## Zr7N8 (Fm-3m, cubic)
DFT-PBEsol results
bulk modulus: 239 GPa